Computed values

CrSe$_6$Zr$_3$ (R-3) / PBEsol+DMFT / largest lasting magnetic moment of any d shell in the paramagnetic regime: 4.403 μB / largest instantaneous d-shell magnetic moment: 4.478 μB